DFT results

With band alignment in G0W0 (on r2SCAN's bands), we obtain for a (110)-oriented surface of Sr2MgTeO6 (space group #12) (remark: about 2.3 eV more on a face of like energy) an ionisation energy by G0W0 of 6.16 eV and an electron affinity by G0W0 at the most stable face of 0.42 eV.

Calculations on a (100)-oriented surface of MgSbO2Cl (space group #11) with band alignment in G0W0 (on r2SCAN's bands) yield an ionisation energy by G0W0 of 9.02 eV and an electron affinity by G0W0 at the most stable face of 3.85 eV.

Calculations on a (21-34)-oriented surface of Y3InO6 (space group #148) with band alignment in G0W0 (on r2SCAN's bands) yield an ionisation energy by G0W0 of 6.82 eV, an electron affinity by G0W0 of 1.06 eV, a margin for making hydrogen at pH 7 by G0W0 of 2.97 eV, a margin for making oxygen at pH 7 by G0W0 of 1.56 eV and a limiting margin for splitting neutral water by G0W0 at the most stable face of 1.56 eV.

Calculations on a (110)-oriented surface of Ga2TeSe2 (space group #109) with band alignment in G0W0 (on r2SCAN's bands) yield an ionisation energy by G0W0 of 6.52 eV and an electron affinity by G0W0 at the most stable face of 3.53 eV.

With band alignment in G0W0 (on r2SCAN's bands), we obtain for a (102)-oriented surface of AgZn2AlTe4 (space group #82) an ionisation energy by G0W0 of 6.13 eV and an electron affinity by G0W0 at the most stable face of 3.99 eV.

With band alignment in G0W0 (on r2SCAN's bands), we obtain for a (100)-oriented surface of rock-salt barium telluride (space group #225) an ionisation energy by G0W0 of 5.56 eV and an electron affinity by G0W0 at the most stable face of 2.53 eV. When BaTe (cubic, Fm-3m) is measured, the ionisation energy is 4.8 eV (298 K, photoelectric threshold) and the electron affinity is 1.43 eV (298 K).

With band alignment in G0W0 (on r2SCAN's bands), we obtain for the (0001) surface of Cs2SnAs2Se6 (space group P-3) an ionisation energy by G0W0 of 4.43 eV and an electron affinity by G0W0 at the most stable face of 3.36 eV.

Calculations on a (010)-oriented surface of BGGSe (space group #1) with band alignment in G0W0 (on r2SCAN's bands) (remark: from the mean of two faces 1.1 eV apart) yield an ionisation energy by G0W0 of 6.87 eV and an electron affinity by G0W0 at the most stable face of 3.67 eV.

Calculations on a (11-20)-oriented surface of ScIn3S6 (space group #146) with band alignment in G0W0 (on r2SCAN's bands) (remark: about 0.6 eV less on a face of like energy; a learned potential puts a cut that couldn't be used 0.32 J/m² lower) yield an ionisation energy by G0W0 of 7.66 eV.

Calculations on a (010)-oriented surface of orthorhombic zinc germanium nitride (atoms: as cut) with band alignment in G0W0 (on r2SCAN's bands) yield an ionisation energy by G0W0 of 7.15 eV and an electron affinity by G0W0 of 3.65 eV.

With band alignment in G0W0 (on r2SCAN's bands), we obtain for a (10-1)-oriented surface of K3La(PO4)2 (space group #11) an ionisation energy by G0W0 of 7.68 eV and an electron affinity by G0W0 of -0.85 eV.

Calculations on a (010)-oriented surface of Ga2MoO6 (space group #60) with band alignment in G0W0 (on r2SCAN's bands) yield an ionisation energy by G0W0 of 7.39 eV and an electron affinity by G0W0 at the most stable face of 4.13 eV.